Relaxed structures from a DFT study of interstitial H in amorphous In-Hf oxide (In:Hf = 5:1)

They can include metastable forms and reference structures, such as a clean host or a free molecule. Learned potentials proposed many of the starting structures, and made any amorphous part.

A periodic cell (HHf10In50O95, charge -1), relaxed in HSE06:
156
Lattice="12.6214 0 0 0 12.6214 0 0 0 12.6214" pbc="T T T"
O 7.908 0.701 0.025
O 6.655 3.644 0.022
O 1.857 0.393 0.067
O 2.324 6.539 0.077
O 3.975 8.881 0.216
In 9.705 12.293 0.259
O 0.543 3.371 0.367
O 9.708 10.234 0.436
In 2.927 10.788 0.544
In 5.925 0.471 0.647
In 2.504 2.402 0.606
In 0.547 5.659 0.691
O 8.409 5.725 0.935
O 12.197 7.754 0.867
O 0.868 10.227 0.866
O 5.494 6.156 1.114
In 0.267 12.2 1.114
In 10.221 6.851 1.195
O 4.624 1.9 1.341
O 3.307 4.384 1.318
O 11.147 0.596 1.42
In 11.312 2.93 1.53
In 5.325 3.993 1.618
In 3.654 7.21 1.641
O 6.884 9.852 1.694
O 11.35 5.17 1.787
O 9.224 2.926 1.924
In 6.968 7.515 1.953
O 8.969 8.057 2.262
In 0.255 8.979 2.447
Hf 9.042 10.021 2.452
O 3.331 11.263 2.476
O 8.94 12.086 2.611
O 5.789 12.313 2.582
O 2.225 2.327 2.662
H 6.803 3.6 2.686
O 1.021 5.354 2.746
O 2.212 8.293 2.664
In 8.462 4.65 2.771
O 11.1 10.242 2.91
O 5.211 8.265 3.007
Hf 5.169 10.336 3.097
In 4.279 1.256 3.322
Hf 2.693 4.374 3.328
O 0.47 12.412 3.27
O 11.624 2.311 3.586
O 7.107 6.145 3.649
In 10.899 12.56 3.593
O 4.572 3.48 3.695
O 3.628 6.151 3.694
O 9.883 5.791 3.784
O 11.713 7.735 3.774
Hf 11.981 5.771 3.92
In 7.5 0.038 4.002
In 0.961 1.734 4.231
O 6.678 10.581 4.32
In 2.087 11.237 4.252
O 6.133 1.48 4.382
O 9.162 9.79 4.51
In 2.214 7.762 4.646
O 0.783 9.571 4.556
O 2.849 0.643 4.696
O 3.933 10.253 4.741
Hf 6.312 3.429 4.849
O 8.292 3.688 4.766
In 5.39 6.911 4.79
O 9.496 0.926 4.925
O 1.807 3.563 4.954
Hf 11.181 9.356 5.021
In 10.189 2.917 5.101
In 8.703 6.655 5.234
O 0.918 6.285 5.264
O 11.097 11.431 5.434
O 11.467 4.588 5.499
O 7.116 7.914 5.704
O 5.637 5.06 5.817
Hf 7.605 9.861 5.932
O 3.796 7.768 6.021
O 10.142 7.997 6.118
O 7.508 12.124 6.086
O 0.323 1.061 6.185
O 1.962 11.354 6.49
In 1.519 4.759 6.603
O 5.88 2.639 6.662
In 2.66 0.761 6.823
In 4 10.362 6.796
In 9.438 12.489 6.816
In 12.556 11.684 6.909
O 11.979 9.552 7.132
O 4.423 12.415 7.104
O 10.345 2.84 7.235
O 8.924 5.801 7.152
O 5.983 9.835 7.207
In 6.252 0.668 7.297
In 10.856 5.13 7.503
O 3.333 5.163 7.525
O 8.934 10.398 7.482
O 1.968 2.492 7.645
Hf 5.285 4.346 7.725
In 12.344 2.219 7.881
O 1.449 7.129 7.932
O 0.105 4.411 8.047
Hf 3.603 7.121 7.987
O 11.074 0.172 8.056
In 10.169 8.687 8.142
O 5.515 6.474 8.202
O 3.094 9.222 8.341
O 8.176 1.023 8.359
In 0.971 9.185 8.43
O 7.129 4.245 8.497
In 7.538 6.358 8.63
In 8.806 3.06 8.77
O 11.167 6.859 8.845
O 4.623 2.934 9.005
O 0.457 11.232 9.001
In 6.787 9.948 9.083
O 6.261 12.052 9.112
O 8.196 8.337 9.204
O 2.941 0.507 9.625
In 2.613 2.641 9.607
O 10.468 4.113 9.564
In 0.724 6.254 9.654
In 11.084 11.642 9.8
O 0.344 1.794 9.921
O 3.227 6.906 10.019
O 10.613 9.644 10.087
O 1.677 4.471 10.305
O 5.081 9.725 10.317
Hf 7.658 0.354 10.37
O 0.851 8.421 10.448
In 4.472 11.926 10.37
O 8.244 5.767 10.501
O 7.856 2.429 10.553
In 10.253 5.995 10.557
In 1.28 12.386 10.627
O 9.608 0.021 10.797
In 5.66 3.037 10.822
In 3.151 8.775 10.792
O 5.297 5.135 10.869
In 12.207 3.435 11.007
O 7.562 10.73 10.992
O 5.755 0.924 11.147
O 2.631 10.781 11.077
In 8.855 9.089 11.34
In 3.327 5.227 11.449
O 12.156 5.572 11.353
O 3.525 2.997 11.514
O 12.145 11.527 11.653
O 10.235 7.651 11.842
In 12.071 9.185 11.845
In 6.865 5.867 12.029
O 10.574 2.867 12.166
O 7.175 8.005 12.261
In 5.965 9.698 12.319
O 4.867 11.488 12.512
In 8.562 2.811 12.556

A periodic cell (HHf10In50O95, charge -1), relaxed in r2SCAN:
156
Lattice="12.6214 0 0 0 12.6214 0 0 0 12.6214" pbc="T T T"
O 1.881 0.386 0.046
O 7.941 0.701 0.03
O 2.35 6.542 0.078
O 3.973 8.903 0.238
In 9.793 12.357 0.235
O 0.57 3.387 0.353
O 9.733 10.277 0.423
In 2.486 2.397 0.569
In 2.958 10.821 0.596
In 5.995 0.478 0.736
In 0.57 5.677 0.711
O 12.209 7.768 0.904
O 0.916 10.237 0.895
O 8.396 5.735 0.977
O 5.461 6.106 1.074
In 0.307 12.209 1.15
O 4.537 1.833 1.264
O 3.291 4.334 1.345
In 10.216 6.862 1.305
O 11.206 0.636 1.443
In 11.394 2.926 1.53
In 5.303 3.909 1.562
In 3.669 7.212 1.648
O 6.896 10.071 1.72
O 11.389 5.176 1.794
O 9.347 2.89 1.916
In 6.993 7.405 1.958
O 8.931 8.125 2.3
Hf 8.963 10.109 2.369
In 0.241 9.005 2.48
O 3.364 11.472 2.533
O 8.948 12.18 2.597
O 2.135 2.274 2.652
O 2.222 8.315 2.666
O 6.794 3.291 2.772
In 8.471 4.552 2.773
O 1.056 5.344 2.768
O 5.798 12.476 2.79
O 5.26 8.285 2.935
O 11.09 10.274 2.912
Hf 5.2 10.358 3.139
In 4.023 1.138 3.199
O 0.462 12.412 3.31
Hf 2.714 4.333 3.367
O 11.63 2.332 3.635
O 7.085 6.075 3.643
In 10.897 12.594 3.607
O 9.889 5.801 3.732
O 3.682 6.101 3.674
O 4.451 3.187 3.842
O 11.639 7.749 3.808
Hf 12.007 5.788 3.926
In 7.57 0.125 4.07
In 0.944 1.747 4.327
In 2.045 11.25 4.309
O 9.087 10.016 4.422
O 6.532 10.5 4.479
H 6.515 1.454 4.592
O 0.724 9.593 4.572
In 2.247 7.888 4.675
O 3.784 10.056 4.682
O 2.796 0.623 4.796
Hf 6.315 3.433 4.767
In 5.388 6.901 4.771
O 8.322 3.814 4.934
O 9.511 0.959 4.968
O 1.719 3.629 4.974
Hf 11.068 9.41 4.973
In 10.201 2.958 5.131
O 0.929 6.388 5.243
In 8.648 6.52 5.232
O 11.476 4.668 5.535
O 11.065 11.437 5.473
O 7.081 7.846 5.668
O 5.625 5.012 5.761
Hf 7.71 9.748 5.958
O 3.823 7.729 6.062
O 9.747 8.287 6.093
O 7.548 12.063 6.095
O 0.294 1.002 6.212
O 5.831 2.522 6.548
In 1.495 4.878 6.614
O 1.97 11.255 6.562
In 4.061 10.223 6.752
In 12.552 11.633 6.931
In 9.446 12.489 6.862
In 2.713 0.65 6.964
O 4.494 12.286 6.972
O 11.935 9.47 7.116
O 8.999 5.888 7.206
O 6.037 9.743 7.219
In 6.271 0.612 7.318
O 10.386 2.843 7.263
O 3.358 5.099 7.548
O 1.987 2.446 7.628
In 10.886 5.101 7.573
Hf 5.299 4.249 7.659
O 8.874 10.424 7.656
In 12.389 2.188 7.89
O 1.47 7.048 7.913
Hf 3.651 7.056 8.021
O 11.098 0.168 8.091
O 0.145 4.382 8.089
O 5.542 6.399 8.167
In 10.143 8.668 8.184
O 8.188 1.004 8.368
O 7.155 4.192 8.407
In 0.984 9.138 8.384
O 3.118 9.157 8.371
In 7.541 6.314 8.658
In 8.841 3.03 8.786
O 11.196 6.871 8.876
O 4.677 2.824 8.954
O 0.454 11.171 9.018
In 6.849 9.961 9.082
O 6.256 12.051 9.127
O 8.202 8.282 9.291
O 2.957 0.461 9.509
In 2.635 2.642 9.582
O 10.491 4.12 9.596
In 0.756 6.266 9.703
In 11.082 11.607 9.812
O 0.401 1.767 9.943
O 3.237 6.89 10.04
O 10.628 9.608 10.137
O 1.688 4.457 10.328
O 5.111 9.727 10.341
Hf 7.666 0.337 10.392
In 4.487 11.924 10.404
O 8.252 5.675 10.517
O 0.879 8.422 10.451
O 7.877 2.415 10.555
In 10.259 6.009 10.607
In 1.288 12.382 10.612
O 9.629 0.048 10.78
In 5.694 3.009 10.788
O 5.32 5.119 10.793
In 3.16 8.792 10.789
In 12.23 3.441 10.99
O 7.579 10.745 11.018
O 2.664 10.812 11.102
O 5.773 0.9 11.187
O 12.174 5.59 11.381
In 8.859 9.085 11.376
O 3.561 2.99 11.482
In 3.363 5.217 11.459
O 12.139 11.532 11.685
O 10.217 7.634 11.92
In 12.081 9.187 11.869
In 6.858 5.842 12.026
O 10.613 2.808 12.144
O 7.174 8.009 12.348
In 5.972 9.714 12.35
In 8.594 2.822 12.575
O 6.673 3.648 12.597
O 4.897 11.508 12.603

A periodic cell (HHf10In50O95, charge -1), relaxed in HSE06:
156
Lattice="12.6214 0 0 0 12.6214 0 0 0 12.6214" pbc="T T T"
O 1.835 0.405 0.047
O 7.893 0.7 0.07
O 2.35 6.489 0.085
O 3.964 8.879 0.207
O 0.545 3.385 0.347
In 9.677 12.277 0.367
In 2.468 2.415 0.561
O 9.565 10.246 0.572
In 2.948 10.777 0.566
In 5.933 0.474 0.705
In 0.553 5.663 0.705
O 12.208 7.779 0.892
O 0.929 10.239 0.929
O 8.371 5.767 1.001
O 5.449 6.127 1.075
In 0.282 12.191 1.129
O 4.528 1.856 1.25
In 10.206 6.895 1.322
O 11.182 0.591 1.438
O 3.293 4.322 1.394
In 11.358 2.909 1.529
In 5.293 3.934 1.494
In 3.66 7.206 1.636
O 6.811 10.088 1.614
O 11.372 5.189 1.783
O 9.312 2.901 1.915
In 6.973 7.372 1.961
O 8.882 8.132 2.299
In 0.249 9.009 2.479
O 3.395 11.336 2.492
O 2.145 2.26 2.635
Hf 8.782 10.078 2.604
O 2.232 8.281 2.679
O 8.969 12.151 2.65
O 6.745 3.408 2.76
In 8.48 4.576 2.788
O 1.043 5.313 2.767
O 5.769 12.536 2.787
O 5.28 8.313 2.975
O 11.073 10.253 2.987
Hf 5.251 10.405 3.086
In 4.052 1.212 3.204
O 0.494 12.365 3.3
Hf 2.713 4.318 3.374
O 11.633 2.328 3.609
In 10.94 12.437 3.619
O 9.881 5.841 3.72
O 3.677 6.098 3.692
O 7.109 6.124 3.705
O 11.755 7.715 3.78
O 4.442 3.188 3.898
Hf 11.991 5.741 3.922
In 7.597 0.254 4.041
O 6.98 10.565 4.09
In 0.918 1.694 4.263
In 2.139 11.199 4.29
H 6.49 1.511 4.543
In 2.204 7.696 4.643
O 0.841 9.544 4.585
O 9.225 9.73 4.617
O 2.804 0.603 4.733
Hf 6.324 3.495 4.762
In 5.411 6.949 4.794
O 4.112 10.356 4.77
O 8.339 3.699 4.864
O 9.554 0.885 4.973
O 1.722 3.529 4.955
In 10.21 2.893 5.127
Hf 11.207 9.313 5.06
In 8.714 6.647 5.236
O 0.927 6.238 5.283
O 11.42 4.612 5.509
O 11.117 11.391 5.504
O 7.132 7.952 5.69
O 5.644 5.059 5.773
Hf 7.601 9.9 5.919
O 3.801 7.789 6.004
O 7.462 12.124 6.067
O 0.339 1.023 6.248
O 10.219 7.906 6.154
O 5.858 2.562 6.546
O 1.984 11.312 6.525
In 1.521 4.705 6.624
In 4.009 10.369 6.839
In 2.653 0.755 6.852
In 9.437 12.452 6.852
In 12.567 11.657 6.965
O 4.421 12.424 7.142
O 8.9 5.793 7.164
O 11.982 9.521 7.178
O 5.993 9.845 7.214
O 10.369 2.814 7.262
In 6.254 0.667 7.362
O 3.355 5.129 7.498
In 10.836 5.141 7.51
O 8.909 10.376 7.488
O 1.967 2.509 7.65
Hf 5.298 4.281 7.66
In 12.339 2.203 7.914
O 1.473 7.102 7.935
Hf 3.618 7.088 7.972
O 11.064 0.132 8.113
O 0.086 4.418 8.058
O 5.526 6.419 8.143
In 10.15 8.655 8.166
O 8.197 0.986 8.372
In 0.987 9.156 8.437
O 3.109 9.198 8.356
O 7.12 4.179 8.479
In 7.524 6.323 8.642
In 8.828 3.034 8.781
O 11.165 6.847 8.884
O 4.647 2.872 8.96
O 0.462 11.203 9.038
In 6.817 9.931 9.089
O 6.275 12.044 9.139
O 8.191 8.301 9.213
O 2.938 0.512 9.63
In 2.627 2.643 9.608
O 10.465 4.127 9.574
In 0.668 6.222 9.617
O 0.352 1.791 9.937
In 11.076 11.609 9.859
O 3.31 6.932 10.001
O 10.594 9.61 10.13
O 1.69 4.485 10.267
O 5.092 9.748 10.318
Hf 7.678 0.329 10.412
O 0.876 8.39 10.45
In 4.484 11.952 10.394
O 8.242 5.732 10.504
O 7.896 2.395 10.557
In 10.244 6 10.61
In 1.284 12.371 10.638
In 5.698 3.035 10.767
O 5.32 5.134 10.815
In 3.167 8.796 10.765
O 9.618 12.612 10.881
In 12.191 3.439 10.999
O 7.57 10.716 10.991
O 2.654 10.793 11.091
O 5.775 0.927 11.166
In 3.344 5.259 11.375
O 12.164 5.574 11.359
O 3.545 3.045 11.496
In 8.862 9.113 11.457
O 12.164 11.435 11.687
In 12.099 9.143 11.844
O 10.212 7.633 11.924
In 6.864 5.864 12.016
O 10.583 2.865 12.161
O 7.155 8.004 12.32
In 5.951 9.704 12.309
In 8.575 2.796 12.582
O 6.684 3.666 12.567
O 4.865 11.514 12.553
